Task: estimate the DFT (r2SCAN) result for Fe 2p core electrons in fct iron platinum (reference: LaFePO, in space group 129).
Answer: binding energy from the Fermi level 707.40 eV, binding energy shift 0.60 eV, initial state part of the shift 0.74 eV and screening part of the shift -0.15 eV

Q: What does HSE06 with spin–orbit coupling give for holes in Ba2SeO5 (I4mm) (remark: The holes are so heavy that they may hop rather than move in bands, which the calculation assumes)?
A: The highest power factor over relaxation time (300 K) is 9.8 ×10¹⁰ W/(m K² s), the highest power factor over relaxation time (600 K) is 13 ×10¹⁰ W/(m K² s) and the highest power factor over relaxation time (900 K) is 11 ×10¹⁰ W/(m K² s).

Task: estimate the HSE06 with spin–orbit coupling result for electrons in Cu2ZnSiSe2S2 (C2).
Answer: highest power factor over relaxation time (300 K) 4.3 ×10¹⁰ W/(m K² s), highest power factor over relaxation time (600 K) 16 ×10¹⁰ W/(m K² s) and highest power factor over relaxation time (900 K) 35 ×10¹⁰ W/(m K² s)

Task: estimate the DFT (r2SCAN) result for cubic Sr3NF3 (Pm-3m) (300 K).
Answer: frequency below which heat is carried (50%) 54 cm-1 and frequency below which heat is carried (90%) 195 cm-1

Q: What does DFT (r2SCAN) give for tetragonal KSb4F13 (I-4) (remark: without LO-TO splitting)?
A: The top optical phonon is 577 cm⁻¹.

Task: estimate the DFT (r2SCAN) result for trigonal CsNO2 (cesium nitrite) (P3_121).
Answer: refractive indices for light polarised (across c) 1.537 and refractive indices for light polarised (along c) 1.606

Task: estimate the DFT (r2SCAN) result for triclinic BaBi2F12 (P1) (remark: signs depend on the cell's orientation).
Answer: second-harmonic coefficient (d14) 0.21 pm/V, second-harmonic coefficient (d13) 0.08 pm/V, second-harmonic coefficient (d16) 0.03 pm/V and second-harmonic coefficient (d12) 0.00 pm/V

Task: estimate the r²SCAN+U result for monoclinic CoNbO4 (C2/m).
Answer: vibrational free energy (50 K) 80 meV/atom, vibrational free energy (100 K) 79 meV/atom, vibrational free energy (200 K) 73 meV/atom, vibrational free energy (298 K) 61 meV/atom, vibrational free energy (600 K) -10 meV/atom and vibrational free energy (1000 K) -158 meV/atom

Q: What does r²SCAN+rVV10 give for monoclinic MgBe2Te3 (Cc) (300 K)?
A: The lattice thermal conductivity within one 100 nm grain (a) is 7.2 W/(m K), the lattice thermal conductivity within one 100 nm grain (b) is 6.3 W/(m K) and the lattice thermal conductivity within one 100 nm grain (c) is 7.2 W/(m K).

Q: What does r²SCAN with spin–orbit coupling give for holes in α-lanthanum metaborate?
A: The Seebeck coefficient at 600 K (doping 1e+18 per cm³) is 784 μV/K, the Seebeck coefficient at 600 K (doping 1e+19 per cm³) is 586 μV/K, the Seebeck coefficient at 600 K (doping 1e+20 per cm³) is 387 μV/K and the Seebeck coefficient at 600 K (doping 1e+21 per cm³) is 189 μV/K.

Q: What does r²SCAN+rVV10 give for Sr2CaP2 (Cmc21) (at 600 K)?
A: The median free path (heat carriers) is 19 nm, the median speed (heat carriers) is 2.5 km/s and the median lifetime (heat carriers) is 6.2 ps.

Task: estimate the r²SCAN+rVV10 result for rhombohedral InTe (indium monotelluride) (R-3m) (600 K).
Answer: lattice thermal conductivity (a) 2.9 W/(m K), lattice thermal conductivity (b) 2.9 W/(m K) and lattice thermal conductivity (c) 0.55 W/(m K)

Task: estimate the DFT (r2SCAN) result for aragonite-type europium(II) carbonate (remark: without LO-TO splitting).
Answer: top optical phonon 1533 cm⁻¹

Q: What does r²SCAN with spin–orbit coupling give for holes in cubic Li2IrGa (F-43m) (remark: The undoped crystal's own electrons and holes change the coefficient by 10 μV/K or more up to 10²¹ per cm³ at 300 K, up to 10²¹ at 600 K and up to 10²¹ at 900 K, and the second set's often at heavier doping and lower temperature too. Those values, of which some even have their sign reversed, hang on the overlap, and on giving electrons and holes the same relaxation time. HSE06 gives these bands no gap)?
A: The Seebeck coefficient at 300 K (doping 1e+18 per cm³) is -5 μV/K, the Seebeck coefficient at 300 K (doping 1e+19 per cm³) is -5 μV/K, the Seebeck coefficient at 300 K (doping 1e+20 per cm³) is -5 μV/K and the Seebeck coefficient at 300 K (doping 1e+21 per cm³) is -5 μV/K.

Q: What does HSE06 with spin–orbit coupling give for holes in monoclinic KSbP2S6 (P2_1)?
A: The highest power factor over relaxation time (300 K) is 6.4 ×10¹⁰ W/(m K² s), the highest power factor over relaxation time (600 K) is 12 ×10¹⁰ W/(m K² s) and the highest power factor over relaxation time (900 K) is 14 ×10¹⁰ W/(m K² s).

Q: What does DFT-PBEsol give for rhombohedral UAs (uranium arsenide) (R-3m)?
A: The plasma energy (carriers by spin, majority) is 1.4 eV, the states at Fermi level (carriers by spin, majority) is 2.08 per eV per atom, the electron phonon coupling lambda (carriers by spin, majority) is 0.23, the transport electron phonon coupling (carriers by spin, majority) is 0.21, the plasma energy (carriers by spin, minority) is 3.0 eV and the states at Fermi level (carriers by spin, minority) is 0.45 per eV per atom.